Simulation summary

| Compound | Case | Method | Remark | Reaction energy ΔE for V_O (charge 0) + ½F2 → filled site (charge +1) with EF at the conduction band minimum (negative if favourable) [eV] |
|---|---|---|---|---|
| substitutional F at the O site in low-density amorphous InGaZnO4 (ρ = 4.75 g/cm³) | local environment of the original O: Ga–O 1.84 and 2.02 Å, In–O 2.25 Å, Zn–O 2.35 Å | HSE06 (relaxed in HSE06) | a learned potential made the glass; not checked against measurements; one site in one model | -4.63 |